When the aqueous-phase deprotonation step [VOF(OH)$_{2}$] → [VO$_{2}$F(OH)]⁻ + H⁺ is calculated with r2SCAN-D4/SMD//B3LYP-D4 with no outer waters and a literature proton hydration energy (remark: the same calculation in ωB97M-V/SMD missed its lab check; the method's mean absolute error on like measurements is 4.0 log units), the dissociation constant (pKa, 25 °C) is -0.3.
When a Ga atom (bonded to 4 O; 3.96 Å from the defect) at interstitial H (charge -1; as a hydroxyl; nearest metals Zn at 2.3 Å, Zn at 2.3 Å, Zn at 2.5 Å, In at 2.7 Å and In at 3.1 Å) in amorphous In-Ga-Zn oxide (In:Ga:Zn = 4:2:3) is calculated with LAK on r2SCAN geometries (remark: such values missed their lab check; a learned potential made the glass; it may ionize in a larger cell; metals trap two of the electrons, and in HSE06 such forms are almost never as stable as charge +1), the ⁷¹Ga QCC (C_Q) is 21.0 MHz.
When CF4 adsorbed on hydroxylated wurtzite ZnO(10-10), with 3.0 terminal OH, 3.0 bridging OH and 3.0 H2O per nm² (coverage 0.75 per nm², intact) is calculated with rev-vdW-DF2//r2SCAN+rVV10 (remark: not checked against measurements), the adsorbate binding energy E$_{b}$ (more negative = stronger binding) is -0.20 eV.
We ran hybrid DFT (HSE06) on a Ge vacancy near the interface of SiO2 on relaxed Si0.75Ge0.25(001) (7.9 Å into the Si0.75Ge0.25 from interface 1, at a site bonded to 1 Ge + 3 Si, Fermi level at the VBM of Si0.75Ge0.25, against Ge) (remark: one site in one model; not checked against measurements) and found that its E$_{form}$(q = +2) is 4.22 eV, its E$_{form}$(q = +1) is 3.89 eV, its E$_{form}$(q = 0) is 3.97 eV, its E$_{form}$(q = -1) is 4.35 eV and its E$_{form}$(q = -3) is 6.54 eV.
When the initial uptake of bis(ethylbenzene)molybdenum with no inhibitor on bare molybdenum(110) versus amorphous Ta$_{2}$O$_{5}$, OH coverage 4.7 nm⁻² (precursor partial pressure 10 Pa) is calculated with transition-state theory on rev-vdW-DF2//r2SCAN+rVV10 (no better than guessing on published processes) (remark: this method missed its lab check on sticking probabilities; first steps on ideal surfaces, not a film's selectivity; one patch of a glass that a learned potential made; the limits are for a further step that takes 1 s or no time; the slab has a lower form; this approach missed its lab check on selectivity; uptake on Mo(110) may be too high; uptake on Ta2O5 may be too low), the minimum log10 ratio of the uptake rate on Mo(110) to that on Ta$_{2}$O$_{5}$ at 150 °C is 7.4, the minimum log10 ratio of the uptake rate on Mo(110) to that on Ta$_{2}$O$_{5}$ at 250 °C is 7.1, the minimum log10 ratio of the uptake rate on Mo(110) to that on Ta$_{2}$O$_{5}$ at 350 °C is 6.9, the upper limit of log10 of the uptake rate on Mo(110) over that on Ta$_{2}$O$_{5}$ at 150 °C is 13.0, the upper limit of log10 of the uptake rate on Mo(110) over that on Ta$_{2}$O$_{5}$ at 250 °C is 14.2 and the upper limit of log10 of the uptake rate on Mo(110) over that on Ta$_{2}$O$_{5}$ at 350 °C is 15.0.
When Heusler ScNi2Sn (Fm-3m) (r2SCAN structure) is calculated with DFT (r2SCAN), the ρλ at constant λ is 13.0 ×10⁻¹⁶ Ω m².
We ran DFT (r2SCAN) on the (Vac$_{\mathrm{O}}$–Vac$_{\mathrm{Zn}}$) defect complex in monoclinic InGaZnO$_{4}$ (#10) (ordered rows of gallium and zinc, defect charge 0, at the oxygen position 1.88 to 2.15 Å from 2 Ga and 1.97 Å from 2 Zn) and found that its Bader charge of one O atom 2.4 Å from the defect center (lower value of the 2 types at that distance) is -1.28 e, its Bader charge on a single O atom at 2.4 Å from the defect centre, the higher of 2 distinct values there is -1.22 e, its Bader charge on a single O atom at 2.6 Å from the defect centre is -1.27 e, its Bader charge on a single Ga atom at 2.7 Å from the defect centre is 1.88 e, its Bader charge on a single Zn atom at 2.7 Å from the defect centre is 1.29 e and its Bader charge on a single O atom at 2.8 Å from the defect centre is -1.27 e.
When an O atom (bonded to 2 In and 2 Zn at 1.94 to 2.40 Å) in amorphous oxide with a metal composition of In:Ga:Zn = 5:1:3 (no defects, quench #3) is calculated with LAK on r2SCAN geometries (remark: such values missed their lab check; a learned potential made the glass), the oxygen-17 quadrupolar coupling C_Q is -1.43 MHz.
We ran hybrid DFT (HSE06) on Ti on In's site in bixbyite In2O3 (Ia-3) (C2-symmetric In site, charge +1) and found that its smallest eigenvalue of the on-site force-constant matrix of Ti is 18.7 eV/Å², its on-site force constant of Ti along the intermediate principal axis is 19.6 eV/Å² and its on-site spring constant k$_{max}$ of titanium in the direction of greatest stiffness is 20.2 eV/Å².
We ran r2SCAN-D4/SMD//B3LYP-D4 on the aqueous cleavage of the Si-Si bond of SiH3-SiH3 (a cluster model of silicon) by two HF (3 extra explicit H2O, [preassociated etchant] = 1 M, direct route, no adduct) (remark: this method missed its lab check; the change with temperature is unreliable) and found that its log10 of the pseudo-first-order Eyring rate constant per bond in s⁻¹ at 80 °C and 1 mol/L preassociated etchant is -5.4.
When an F atom (bonded to Mo, and to Ti of the surface; accepting an H bond from O; one of 3 alike) of intact adsorbed MoF6 on TiN(111) with a complete O monolayer at the would-be N positions and 1/3 ML of H bound to O (areal coverage of 1.08 per square nanometer) is calculated with r2SCAN ΔSCF on r2SCAN+rVV10 geometries (remark: its lab check passed, but had no case like this; an idealized termination; may be in another magnetic state; a bond of the surface opens), the F 1s BE (vs. E$_{F}$, one-point calibration to experiment) is 684.46 eV.
We ran ωB97M-V//PBE0-D3(BJ) on the gas-phase reaction CdMe2 + NH3 → CdMe(NH2) + CH4 (remark: not checked against measurements; a structure keeps a stray imaginary mode; the barrier from the reactants' complex may be much higher) and found that its ΔH^‡ at 298 K for one step, referenced to isolated reactants is 121.5 kJ mol⁻¹, its single-step activation free energy from separated reactants at 298 K and 1 bar is 157 kJ mol⁻¹, its single-step activation free energy from separated reactants at 500 K and 1 bar is 182 kJ mol⁻¹ and its single-step activation free energy from separated reactants at 700 K and 1 bar is 207 kJ mol⁻¹.
When the reaction W(CH3NCH2)* → W* + CH3NCH2* on W(110) is calculated with rev-vdW-DF2 (remark: this method missed its lab check), the E$_{a}$ from the adsorbed reactant is 0.55 eV.
When the reaction [PtCl(H₂O)₃]⁺(aq) ⇌ [PtCl(OH)(H₂O)₂](aq) + H⁺(aq) is calculated with ωB97M-V/SMD//B3LYP-D4 with 12 explicit outer waters (remark: this method missed its lab check; the method's mean absolute error on like measurements is 1.6 log units), the dissociation constant (pKa, 25 °C) is 6.1 and the standard-state reaction Gibbs free energy (25 °C) is 34.7 kJ mol⁻¹.
We ran PBE0-D3(BJ)/SMD//B3LYP-D4 with no outer waters on the aqueous conversion of [WO2(O2)(OH)]⁻ (roughly trigonal bipyramidal, singlet, ligand bound by 2 O) to [WO2(O2)(OH)(H2O)]⁻ (octahedral, singlet, ligand bound by 2 O) (balanced by liquid water; ligand, in any protonation state: peroxide) (remark: not checked against measurements) and found that its ΔG° at 25 °C is 25.6 kJ mol⁻¹.
We ran DFT (r2SCAN) on Si dangling-bond defect of the Si_2O≡Si type near the interface of Al$_{2}$O$_{3}$ on Si(001) (0.6 Å into the Si from interface 1, the upper (001) face of Si against Al2O3, total charge 0, reaction: Si-H + H2O → Si-OH + H2) (remark: one path at one site in one model; only H's modes are counted; not checked against measurements) and found that its ΔZPE of the forward barrier for H is -0.078 eV, its change in forward barrier height due to zero-point energy, deuterated is -0.055 eV, its ΔE$_{ZPE}$,rev (H) is 0.055 eV, its zero-point vibrational energy correction to the reverse activation barrier, deuterium isotope is 0.039 eV, its ZPE correction to ΔE$_{rxn}$ with ordinary hydrogen (protium) is -0.133 eV and its ΔE$_{ZPE}$ (reaction, D) is -0.094 eV.
We ran RPBE//rev-vdW-DF2 on the reaction Ru(chd)(CO)3(g) + SiHCl3(g) → RuSi(s) + C6H6(g) + 3 CO(g) + 3 HCl(g) (chd: 1,3-cyclohexadiene) (remark: this method missed its lab check, putting depositions too far uphill) and found that its ΔE$_{elec}$ of reaction is 3.09 eV, its reaction free energy at 200 °C with each gas at 1 bar is -0.62 eV, its reaction free energy at 300 °C with each gas at 1 bar is -1.31 eV and its reaction free energy at 400 °C with each gas at 1 bar is -1.99 eV.
When the reaction Al(CH3)* + H* → Al* + CH4* on Al-terminated γ-TiAl(110) is calculated with RPBE//rev-vdW-DF2, the E$_{act}$ vs. separately adsorbed reactants is 2.21 eV.
We ran HSE06 on r2SCAN geometries on an O atom (bonded to 1 In, 1 Ga and 1 Zn; 1.77 Å from the defect) at an O vacancy (charge +2; the missing O was bonded to 2 Ga and 1 Zn; nearest metals Zn at 2.1 Å, Ga at 2.3 Å, Ga at 2.8 Å, Zn at 3.1 Å and In at 3.1 Å) in amorphous In-Ga-Zn oxide (In:Ga:Zn = 2:1:2) (remark: such values missed their lab check; a learned potential made the glass) and found that its oxygen-17 quadrupolar coupling C_Q is 5.50 MHz.
When a single gas-phase pair of neutral Be and As atoms (vs. E$_{cm}$, classical scattering on the repulsive part of V(r), lowest state found) is calculated with scalar-relativistic PBE0 (remark: not checked against measurements), the momentum-transfer cross section at 100 eV is 1.98 Å², the momentum-transfer cross section at 300 eV is 1.03 Å², the momentum-transfer cross section at 1000 eV is 0.440 Å² and the momentum-transfer cross section at 3000 eV is 0.169 Å².
We ran RPBE on the coincidence interface of NiAl(110) with Ta-terminated WC-type TaN(0001) (near-coincidence 13:20 cell, rotated through 16.1°, TaN layer under 1.5% and -0.6% in-plane strain) (remark: the same calculation in r2SCAN missed its lab check; an idealized interface) and found that its work of adhesion, W$_{ad}$ is 3.55 J m⁻².
We ran hybrid DFT (HSE06) on the (Li$_{\mathrm{Mg}}$–Vac$_{\mathrm{O}}$) defect complex in MgO (lowest-energy structure taken separately for each charge) (remark: the supercell may bias an open shell's anisotropy; not checked against measurements) and found that its biaxial strain coefficient of the defect formation energy ((001) plane, tensile positive), lowest value over all orientations, charge state 0 is -25 meV/%, its largest (most positive or least negative) strain derivative of the formation energy among defect orientations, (001) biaxial tension, q = 0 is -7 meV/%, its strain derivative of the defect formation energy for uniaxial stress along [110] (tensile strain positive), charge state 0, minimum over defect orientations is -12 meV/% and its dE_f/dε for uniaxial stress ∥ [110] (ε > 0 in tension, q = 0, max. over orientations) is -3 meV/%.
We ran BEEF-vdW on rescaled rev-vdW-DF2 geometries on Al in place of one Ni atom in the top plane of the ferromagnetic Ni(100) surface (remark: the same calculation in rev-vdW-DF2 missed its lab check on pure metals) and found that its E$_{sub}$ (Al from Al(s), Ni to FM Ni(s)) is -1.56 eV and its segregation energy relative to the equivalent site 5.2 Å below the surface (negative if this site is favored) is 0.00 eV.
When the gas-phase dissociative ionization e⁻ + WF5 → WF4⁺ + F + 2 e⁻ is calculated with r2SCAN-D4//ωB97X-D3(BJ) (remark: not checked against measurements), the thermochemical onset at 0 K is 13.57 eV.
We ran harmonic transition-state theory on optB88-vdW//rev-vdW-DF2 on the reaction IrCp(CO)2* → IrCp(CO)* + CO* on Al/Ir-terminated IrAl(110) (remark: the same calculation in rev-vdW-DF2 missed its lab check on barriers) and found that its decadic logarithm of the forward rate coefficient in s⁻¹ at 200 °C is 10.3, its decadic logarithm of the forward rate coefficient in s⁻¹ at 300 °C is 10.7, its decadic logarithm of the forward rate coefficient in s⁻¹ at 400 °C is 11.0, its log10 k$_{b}$ (s⁻¹ per site, unit coverages) at 300 °C is 4.1 and its log10 of the probability of reaction per surface impingement from the gas at 300 °C is 0.0.
When the etch step (*Si)2SiCl2 + HCl(g) → (*Si)SiCl3 + *SiH (HCl breaking the Si-Si back bond; once the site has reacted with 1 HCl) on Si(111), with one Cl on each top Si atom (1.15 nm² cell) is calculated with RPBE//r2SCAN+rVV10 (remark: r2SCAN+rVV10 missed its lab check on barriers; includes the strain of a crowded layer), the activation energy from the adsorbed state is 3.07 eV, the relative energy of the transition state, with the separated reactants as zero is 3.12 eV, the reverse barrier is 2.31 eV and the overall barrier height, max(E$_{j}$ − E$_{i}$) for state j after state i is 3.12 eV.
We ran HSE06+D3(BJ)//r2SCAN+rVV10 on Ru2 cluster adsorbed on clean GaAs(110) (lowest energy found, reactions with the surface allowed) (remark: the same calculation in r2SCAN+rVV10 missed its lab check; an atom lies within the surface; it reacts with the surface, and a lower structure may well be missing) and found that its E$_{b}$/n relative to isolated adatoms (positive = attractive) is 0.39 eV and its average binding energy per atom of the supported cluster, free-atom reference (positive = bound) is 4.19 eV.
We ran rev-vdW-DF2//r2SCAN+rVV10 on Mo(C6H6)2 adsorbed on a full inhibitor layer of acetylacetone (enol) (bound by Hacac + OH* → C5H7O2* + H2O; 3.6 per nm²), less one molecule per cell, on amorphous Al2O3 with 7.2 OH per nm² (1.11 nm² cell) (remark: not checked against measurements; a structure isn't fully relaxed; one patch of a glass that a learned potential made; the slab has a lower form) and found that its adsorption energy of the intact molecule, negative when bound is -0.49 eV.
We ran DFT (r2SCAN) on a random hcp Ti0.5Zr0.5 alloy and found that its lattice constant a is 3.106 Å, its lattice constant c is 4.881 Å, its ⟨r_Ti-Ti⟩, mean bond length is 3.012 Å, its average Ti-Zr nearest-neighbor distance is 3.067 Å and its ⟨r_Zr-Zr⟩, mean bond length is 3.141 Å.
We ran rev-vdW-DF2 on the reaction Rh(EtCp)(chd)* → Rh(cyclo[C(CHCH3)CHCHCHCH])(chd)* + H* on Rh(111) precovered with 10.2 H per nm² (1.57 nm² cell, chd: 1,3-cyclohexadiene) and found that its transition-state C–H bond length for the bond being broken is 1.44 Å, its rigid-slab imaginary frequency at the first-order saddle point, given as a positive number is 850 cm^-1, its net Bader charge of the adsorbate at the transition state is 0.20 e and its zero-point energy contribution to the forward activation barrier is -0.17 eV.
When the gas-phase reaction Co(iPr-fmd)3 → Co(iPr-fmd)2 + iPr-fmd (iPr-fmd: N,N'-diisopropylformamidinato) is calculated with r2SCAN-D4//PBE0-D3(BJ) (remark: not checked against measurements; the functionals disagree widely), the DH_298 (bond dissociation enthalpy) is 199.9 kJ mol⁻¹.
When N solutes at the symmetric Σ11 (113)[1$\bar{1}$0] tilt boundary in fcc Ir (interstitial segregant, 2.72 atoms/nm² of boundary) is calculated with LAK + Landauer transport (remark: the same calculation in r2SCAN missed its lab check on pure metals' clean boundaries; may not be converged), the segregation-induced change in GB specific resistance is 0.084 fΩ m², the Sharvin-corrected specific resistance is 0.382 fΩ m², the mean electron reflectivity is 43.4 % and the G/A (Landauer) is 1.135 ×10¹⁵ S/m².